First-principles data

Calculations on an O atom (bonded to 2 Ga and 1 Zn; 3.55 Å from the defect) at an O vacancy holding two H (charge 0; as two H on metals; the missing O was bonded to 2 In and 2 Zn; nearest metals Zn at 1.8 Å, Zn at 2.0 Å, In at 2.2 Å, Ga at 3.4 Å and Ga at 3.5 Å) in a-InGaZnO₄ obtained at a quenching rate of 270 K ps⁻¹ with HSE06 on r2SCAN geometries (remark: such values missed their lab check; a learned potential made the glass; includes a lasting rearrangement of the glass) yield a NQCC C_Q for ¹⁷O of 6.13 MHz.